| crystal | space group | case | method | remark | result |
|---|---|---|---|---|---|
| B1 MgO | - | Hf<sub>Mg</sub> center, net magnetization 1 μB (q = +1), 2 μB (q = 0) | HISS | from an extrapolated curve; such values missed their lab check | relaxation energy in charge state 0, from the equilibrium geometry of charge state +1 1.31 eV; Huang–Rhys factor on the q = 0 potential energy surface, starting from the q = +1 structure 16 |
| α-Al2O3 | R-3c | interstitial Pt, net spin 0 μB at charge 0 and 1 μB at charge -1, in a metastable form at charge 0 | HISS | one charge is never the lowest (negative U); such values missed their lab check | relaxation energy in charge state 0, from the equilibrium geometry of charge state -1 1.65 eV |
| cubic Sc2O3 | Ia-3 | interstitial H, net spin 0 μB at charge +1 and 1 μB at charge 0 | DD-r2SCAN | one charge is never the lowest (negative U); such values missed their lab check | relaxation energy in charge state +1, from the equilibrium geometry of charge state 0 5.28 eV |
| wurtzite AlN | P6<sub>3</sub>mc, hexagonal | N<sub>i</sub> center, net magnetization 1 μB (q = 0), 0 μB (q = -1) | HSE06 | such values missed their lab check | relaxation energy in charge state 0, from the equilibrium geometry of charge state -1 1.27 eV; Huang–Rhys factor on the q = 0 potential energy surface, starting from the q = -1 structure 29; effective mode energy in charge state 0, one-dimensional 0/-1 configuration coordinate 39 meV; relaxation energy in charge state -1, from the equilibrium geometry of charge state 0 1.27 eV; Huang–Rhys factor on the q = -1 potential energy surface, starting from the q = 0 structure 19; effective mode energy in charge state -1, one-dimensional 0/-1 configuration coordinate 61 meV |
| wurtzite ZnO | P63mc | Pb on Zn's site, net spin 1 μB at charge +1 and 0 μB at charge 0 | DD-r2SCAN | such values missed their lab check | relaxation energy in charge state +1, from the equilibrium geometry of charge state 0 0.82 eV; Huang–Rhys factor on the q = +1 potential energy surface, starting from the q = 0 structure 19; effective mode energy in charge state +1, one-dimensional +1/0 configuration coordinate 39 meV; relaxation energy in charge state 0, from the equilibrium geometry of charge state +1 0.78 eV; Huang–Rhys factor on the q = 0 potential energy surface, starting from the q = +1 structure 19; effective mode energy in charge state 0, one-dimensional +1/0 configuration coordinate 36 meV |
| monoclinic ZrO2 | P21/c | interstitial N, net spin 1 μB at charge +2 and 0 μB at charge +1 | HISS | such values missed their lab check | relaxation energy in charge state +2, from the equilibrium geometry of charge state +1 1.97 eV; Huang–Rhys factor on the q = +2 potential energy surface, starting from the q = +1 structure 48; effective mode energy in charge state +2, one-dimensional +2/+1 configuration coordinate 38 meV; relaxation energy in charge state +1, from the equilibrium geometry of charge state +2 2.13 eV; Huang–Rhys factor on the q = +1 potential energy surface, starting from the q = +2 structure 34; effective mode energy in charge state +1, one-dimensional +2/+1 configuration coordinate 60 meV |
| ferroelectric orthorhombic HfO<sub>2</sub> | - | C<sub>O</sub> center, O site in a shell of 3 Hf, mean radius 2.10 Å, charge states 0 and -1 with net moments of 0 μB and 1 μB respectively, the -1 state being metastable | HISS | a lower electronic state was found; such values missed their lab check | relaxation energy in charge state 0, from the equilibrium geometry of charge state -1 1.31 eV; relaxation energy in charge state -1, from the equilibrium geometry of charge state 0 3.51 eV |
| diamond cubic Si | Fd-3m | Pt on Si's site next to interstitial F, net spin 0 μB at charge +1 and 1 μB at charge 0, in a metastable form at charge +1 | r2SCAN | such values missed their lab check | relaxation energy in charge state +1, from the equilibrium geometry of charge state 0 0.10 eV; Huang–Rhys factor on the q = +1 potential energy surface, starting from the q = 0 structure 5.0; effective mode energy in charge state +1, one-dimensional +1/0 configuration coordinate 19 meV; relaxation energy in charge state 0, from the equilibrium geometry of charge state +1 0.10 eV; Huang–Rhys factor on the q = 0 potential energy surface, starting from the q = +1 structure 5.1; effective mode energy in charge state 0, one-dimensional +1/0 configuration coordinate 19 meV |
| tetragonal SrTiO<sub>3</sub> | I4/mcm, tetragonal | Hg<sub>Ti</sub> center, spin magnetic moments of 1 and 0 μB in charge states +1 and 0, respectively, metastable in charge state +1 | r2SCAN | one charge is never the lowest (negative U); depends on the cell's size; may include a distortion of the host itself; such values missed their lab check | relaxation energy in charge state +1, from the equilibrium geometry of charge state 0 0.83 eV; Huang–Rhys factor on the q = +1 potential energy surface, starting from the q = 0 structure 44; effective mode energy in charge state +1, one-dimensional +1/0 configuration coordinate 13 meV; relaxation energy in charge state 0, from the equilibrium geometry of charge state +1 0.95 eV; Huang–Rhys factor on the q = 0 potential energy surface, starting from the q = +1 structure 45; effective mode energy in charge state 0, one-dimensional +1/0 configuration coordinate 16 meV |
| wurtzite GaN | P63mc | P on N's site next to interstitial Ga, net spin 1 μB at charge +2 and 0 μB at charge +1 | HSE06 | one charge is never the lowest (negative U); such values missed their lab check | relaxation energy in charge state +2, from the equilibrium geometry of charge state +1 0.88 eV; Huang–Rhys factor on the q = +2 potential energy surface, starting from the q = +1 structure 43; effective mode energy in charge state +2, one-dimensional +2/+1 configuration coordinate 18 meV; relaxation energy in charge state +1, from the equilibrium geometry of charge state +2 0.85 eV; Huang–Rhys factor on the q = +1 potential energy surface, starting from the q = +2 structure 34; effective mode energy in charge state +1, one-dimensional +2/+1 configuration coordinate 22 meV |
| α-quartz GeO2 | P3121 | Hf on Ge's site, net spin 1 μB at charge +1 and 0 μB at charge 0 | HISS | from an extrapolated curve; such values missed their lab check | relaxation energy in charge state +1, from the equilibrium geometry of charge state 0 1.34 eV; Huang–Rhys factor on the q = +1 potential energy surface, starting from the q = 0 structure 45 |
| zinc-blende ZnS | F-43m | S on Zn's site, net spin 0 μB at charge +2 and 1 μB at charge +1 | HISS | the spin is unsure; a lower electronic state was found; such values missed their lab check | relaxation energy in charge state +2, from the equilibrium geometry of charge state +1 0.88 eV; Huang–Rhys factor on the q = +2 potential energy surface, starting from the q = +1 structure 28; effective mode energy in charge state +2, one-dimensional +2/+1 configuration coordinate 31 meV; relaxation energy in charge state +1, from the equilibrium geometry of charge state +2 1.49 eV; Huang–Rhys factor on the q = +1 potential energy surface, starting from the q = +2 structure 66; effective mode energy in charge state +1, one-dimensional +2/+1 configuration coordinate 22 meV |
| zinc-blende Si<sub>0.5</sub>Ge<sub>0.5</sub> | - | Au<sub>Si</sub> center, atomically ordered alloy, net magnetization 0 μB/cell (q = -1), 1 μB/cell (q = -2) | r2SCAN | the spin is unsure; the same atoms are lower as another defect; one charge would lose its carrier to a band; such values missed their lab check | relaxation energy in charge state -1, from the equilibrium geometry of charge state -2 0.08 eV; Huang–Rhys factor on the q = -1 potential energy surface, starting from the q = -2 structure 5.5; effective mode energy in charge state -1, one-dimensional -1/-2 configuration coordinate 14 meV; relaxation energy in charge state -2, from the equilibrium geometry of charge state -1 0.08 eV; Huang–Rhys factor on the q = -2 potential energy surface, starting from the q = -1 structure 5.8; effective mode energy in charge state -2, one-dimensional -1/-2 configuration coordinate 14 meV |
| hexagonal La2O3 | P-3m1 | Sb on La's site, net spin 0 μB at charge +2 and 1 μB at charge +1, in a metastable form at charge +2 | HISS | one charge is never the lowest (negative U); such values missed their lab check | relaxation energy in charge state +2, from the equilibrium geometry of charge state +1 1.49 eV; Huang–Rhys factor on the q = +2 potential energy surface, starting from the q = +1 structure 60; effective mode energy in charge state +2, one-dimensional +2/+1 configuration coordinate 21 meV; relaxation energy in charge state +1, from the equilibrium geometry of charge state +2 1.99 eV; Huang–Rhys factor on the q = +1 potential energy surface, starting from the q = +2 structure 62; effective mode energy in charge state +1, one-dimensional +2/+1 configuration coordinate 29 meV |
| rhombohedral Bi<sub>2</sub>Te<sub>3</sub> | - | B<sub>Te</sub> center, 6c site, 3 Bi and 2 Te neighbors at an average distance of 3.36 Å | r2SCAN+rVV10 with HSE06 band edges | unreliable, as a larger cell changes the relaxation energy greatly; this method missed its lab check on levels | reorganization energy for electron capture by the q = +4 defect 0.31 eV; average phonon energy for electron capture in charge state +4 11 meV |
| rutile TiO<sub>2</sub> | P4<sub>2</sub>/mnm, tetragonal | Pd<sub>Ti</sub> center, net magnetization 1 μB (q = +1), 0 μB (q = 0) | HISS | the same atoms are lower as another defect; depends on the cell's size; from an extrapolated curve; such values missed their lab check | relaxation energy in charge state +1, from the equilibrium geometry of charge state 0 1.28 eV; Huang–Rhys factor on the q = +1 potential energy surface, starting from the q = 0 structure 33 |
| bixbyite In2O3 | Ia-3 | N on O's site, net spin 1 μB at charge 0 and 0 μB at charge -1 | HISS | such values missed their lab check | relaxation energy in charge state 0, from the equilibrium geometry of charge state -1 1.13 eV; Huang–Rhys factor on the q = 0 potential energy surface, starting from the q = -1 structure 34; effective mode energy in charge state 0, one-dimensional 0/-1 configuration coordinate 30 meV; relaxation energy in charge state -1, from the equilibrium geometry of charge state 0 1.31 eV; Huang–Rhys factor on the q = -1 potential energy surface, starting from the q = 0 structure 32; effective mode energy in charge state -1, one-dimensional 0/-1 configuration coordinate 38 meV |
| BN | F-43m, cubic | H<sub>i</sub> center, net magnetization 0 μB (q = +1), 1 μB (q = 0) | HISS | such values missed their lab check | relaxation energy in charge state +1, from the equilibrium geometry of charge state 0 0.94 eV; Huang–Rhys factor on the q = +1 potential energy surface, starting from the q = 0 structure 9.1; effective mode energy in charge state +1, one-dimensional +1/0 configuration coordinate 97 meV; relaxation energy in charge state 0, from the equilibrium geometry of charge state +1 1.05 eV; Huang–Rhys factor on the q = 0 potential energy surface, starting from the q = +1 structure 9.1; effective mode energy in charge state 0, one-dimensional +1/0 configuration coordinate 111 meV |
| C-type Y<sub>2</sub>O<sub>3</sub> | - | Sn<sub>Y</sub> center, 6-fold O-coordinated Y site, mean distance 2.28 Å, total magnetic moment 0 μB for q = -1 and 1 μB for q = -2 | HSE06 | one charge is never the lowest (negative U); from an extrapolated curve; such values missed their lab check | relaxation energy in charge state -2, from the equilibrium geometry of charge state -1 1.19 eV; Huang–Rhys factor on the q = -2 potential energy surface, starting from the q = -1 structure 56 |
| 4H-SiC | P6<sub>3</sub>mc, hexagonal | Ge<sub>Si</sub>–H<sub>i</sub> pair, at the k site of the Si sublattice, magnetization 0 μB (charge state +1) and 1 μB (charge state 0), metastable geometry in charge state +1 | HSE06 | one charge is never the lowest (negative U); from an extrapolated curve; such values missed their lab check | relaxation energy in charge state 0, from the equilibrium geometry of charge state +1 1.41 eV |
| InGaZnO<sub>4</sub> | P2/m, monoclinic | O<sub>i</sub>–O<sub>i</sub> pair, no cation disorder, net spin moment 0 μB in charge state 0 and 1 μB in charge state -1, charge state 0 being a metastable configuration | HISS | a lower electronic state was found; it has rearranged away from the named sites; one charge is never the lowest (negative U); the pair isn't bound at some charges; from an extrapolated curve; such values missed their lab check | relaxation energy in charge state -1, from the equilibrium geometry of charge state 0 5.05 eV |
| C | Fd-3m, cubic | Na<sub>C</sub> center, spin magnetic moments of 0 and 1 μB in charge states +1 and 0, respectively, metastable in charge state 0 | HISS | the spin is unsure; may be a broken-symmetry spin state; such values missed their lab check | relaxation energy in charge state +1, from the equilibrium geometry of charge state 0 0.33 eV; Huang–Rhys factor on the q = +1 potential energy surface, starting from the q = 0 structure 9.6; effective mode energy in charge state +1, one-dimensional +1/0 configuration coordinate 34 meV; relaxation energy in charge state 0, from the equilibrium geometry of charge state +1 0.24 eV; Huang–Rhys factor on the q = 0 potential energy surface, starting from the q = +1 structure 6.9; effective mode energy in charge state 0, one-dimensional +1/0 configuration coordinate 35 meV |
| rutile SnO2 | P42/mnm | Co on Sn's site, net spin 1 μB at charge 0 and 2 μB at charge -1, in a metastable form at charge -1 | HISS | a lower electronic state was found; such values missed their lab check | relaxation energy in charge state 0, from the equilibrium geometry of charge state -1 0.90 eV; Huang–Rhys factor on the q = 0 potential energy surface, starting from the q = -1 structure 17; effective mode energy in charge state 0, one-dimensional 0/-1 configuration coordinate 47 meV; relaxation energy in charge state -1, from the equilibrium geometry of charge state 0 1.06 eV; Huang–Rhys factor on the q = -1 potential energy surface, starting from the q = 0 structure 19; effective mode energy in charge state -1, one-dimensional 0/-1 configuration coordinate 49 meV |
| cubic CdTe | - | Pd<sub>Cd</sub> center, net magnetization 2 μB (q = 0), 1 μB (q = -1) | DD-r2SCAN | such values missed their lab check | relaxation energy in charge state 0, from the equilibrium geometry of charge state -1 0.20 eV; Huang–Rhys factor on the q = 0 potential energy surface, starting from the q = -1 structure 25; effective mode energy in charge state 0, one-dimensional 0/-1 configuration coordinate 7 meV; relaxation energy in charge state -1, from the equilibrium geometry of charge state 0 0.20 eV; Huang–Rhys factor on the q = -1 potential energy surface, starting from the q = 0 structure 26; effective mode energy in charge state -1, one-dimensional 0/-1 configuration coordinate 7 meV |
| beta-Si<sub>3</sub>N<sub>4</sub> | - | Ge<sub>Si</sub>–P<sub>Si</sub> pair, spin magnetic moments of 1 and 0 μB in charge states 0 and -1, respectively, metastable in charge state 0 | HSE06 | one charge is never the lowest (negative U); it has rearranged away from the named sites; such values missed their lab check | relaxation energy in charge state 0, from the equilibrium geometry of charge state -1 1.96 eV; relaxation energy in charge state -1, from the equilibrium geometry of charge state 0 2.98 eV |
| ordered Hf<sub>0.5</sub>Zr<sub>0.5</sub>O<sub>2</sub> | Pc, monoclinic | La<sub>Hf</sub> center, net magnetization 3 μB (q = +2), 2 μB (q = +1) | HISS | the same atoms are lower as another defect; the spin is unsure; such values missed their lab check | relaxation energy in charge state +2, from the equilibrium geometry of charge state +1 1.29 eV; Huang–Rhys factor on the q = +2 potential energy surface, starting from the q = +1 structure 39; effective mode energy in charge state +2, one-dimensional +2/+1 configuration coordinate 28 meV; relaxation energy in charge state +1, from the equilibrium geometry of charge state +2 1.41 eV; Huang–Rhys factor on the q = +1 potential energy surface, starting from the q = +2 structure 41; effective mode energy in charge state +1, one-dimensional +2/+1 configuration coordinate 30 meV |
| ZrSiO<sub>4</sub> | I4<sub>1</sub>/amd, tetragonal | v<sub>Zr</sub> center, net magnetization 2 μB (q = +2), 1 μB (q = +1) | HISS | such values missed their lab check | relaxation energy in charge state +2, from the equilibrium geometry of charge state +1 1.48 eV; Huang–Rhys factor on the q = +2 potential energy surface, starting from the q = +1 structure 33; effective mode energy in charge state +2, one-dimensional +2/+1 configuration coordinate 40 meV; relaxation energy in charge state +1, from the equilibrium geometry of charge state +2 1.60 eV; Huang–Rhys factor on the q = +1 potential energy surface, starting from the q = +2 structure 32; effective mode energy in charge state +1, one-dimensional +2/+1 configuration coordinate 46 meV |
| α-quartz SiO2 | P3221 | vacancy of O next to a vacancy of O, net spin 1 μB at charge +1 and 0 μB at charge 0, in a metastable form at charge +1 | HSE06 | one charge is never the lowest (negative U); such values missed their lab check | relaxation energy in charge state +1, from the equilibrium geometry of charge state 0 1.49 eV; Huang–Rhys factor on the q = +1 potential energy surface, starting from the q = 0 structure 32; effective mode energy in charge state +1, one-dimensional +1/0 configuration coordinate 40 meV; relaxation energy in charge state 0, from the equilibrium geometry of charge state +1 2.24 eV; Huang–Rhys factor on the q = 0 potential energy surface, starting from the q = +1 structure 36; effective mode energy in charge state 0, one-dimensional +1/0 configuration coordinate 58 meV |
| zinc-blende GaSb | F-43m, cubic | Cr<sub>Ga</sub> center, net magnetization 3 μB (q = 0), 4 μB (q = -1) | HISS | may be a broken-symmetry spin state; from an extrapolated curve; such values missed their lab check | relaxation energy in charge state 0, from the equilibrium geometry of charge state -1 0.09 eV; Huang–Rhys factor on the q = 0 potential energy surface, starting from the q = -1 structure 11 |
| ZB GaAs | - | Na<sub>Ga</sub> center, net magnetization 0 μB (q = 0), 1 μB (q = -1) | DD-r2SCAN | the spin is unsure; may be a broken-symmetry spin state; from an extrapolated curve; such values missed their lab check | relaxation energy in charge state 0, from the equilibrium geometry of charge state -1 0.13 eV; Huang–Rhys factor on the q = 0 potential energy surface, starting from the q = -1 structure 14 |
| bromellite (BeO) | - | v<sub>O</sub> center, net magnetization 1 μB (q = +1), 0 μB (q = 0) | r2SCAN | such values missed their lab check | relaxation energy in charge state +1, from the equilibrium geometry of charge state 0 1.83 eV; Huang–Rhys factor on the q = +1 potential energy surface, starting from the q = 0 structure 22; effective mode energy in charge state +1, one-dimensional +1/0 configuration coordinate 74 meV; relaxation energy in charge state 0, from the equilibrium geometry of charge state +1 1.79 eV; Huang–Rhys factor on the q = 0 potential energy surface, starting from the q = +1 structure 20; effective mode energy in charge state 0, one-dimensional +1/0 configuration coordinate 81 meV |
| 3C-GaP | - | Rh<sub>Ga</sub> center, net magnetization 0 μB (q = +2), 1 μB (q = +1) | r2SCAN | one charge would lose its carrier to a band; such values missed their lab check | relaxation energy in charge state +2, from the equilibrium geometry of charge state +1 0.15 eV; Huang–Rhys factor on the q = +2 potential energy surface, starting from the q = +1 structure 7.9; effective mode energy in charge state +2, one-dimensional +2/+1 configuration coordinate 17 meV; relaxation energy in charge state +1, from the equilibrium geometry of charge state +2 0.16 eV; Huang–Rhys factor on the q = +1 potential energy surface, starting from the q = +2 structure 8.3; effective mode energy in charge state +1, one-dimensional +2/+1 configuration coordinate 18 meV |